[LDA] Ba2AlTaO6 (space group P4/mmm, no. 123) (remark: doubtful): mh* (harmonic average over directions) = 1.374 m₀
[WC] Sr2GaSi (space group Amm2, no. 38): density of states within about 0.2 eV of the Fermi energy = 0.452 states/eV per atom, mean magnitude of the group velocity on the Fermi surface = 3.110 10⁵ m/s
[PBEsol] HgGePAs (space group I2_12_12_1, no. 24): heat of formation = 0.02 eV/atom
[rVV10] ordered ZrSe0.75S1.25 (space group Cm, no. 8), lattice fixed to that of Nb4Se3S5 (remark: without LO-TO splitting): top zone-centre optical mode = 351 1/cm
[PET-OMAD-S (machine-learned potential)] K2AuSb (space group Cmcm, no. 63) (remark: without LO-TO splitting): top zone-centre optical mode = 181 1/cm
[r2SCAN] La3CuGe3 (space group Imm2, no. 44), (001) in-plane biaxial strain of -1%: distance from germanium to the furthest atom in its first coordination sphere = 2.632 Å, strain perpendicular to the (001) plane = 0.619 %
[HSE06] NbMoAl10 (space group P312, no. 149): density of states within about 0.4 eV of the Fermi energy = 0.255 states/eV per atom
[SevenNet-0 (machine-learned potential)] MgHfO3 (space group R-3, no. 148): softest optical mode frequency at q = 0 (negative if unstable) = 116.1 1/cm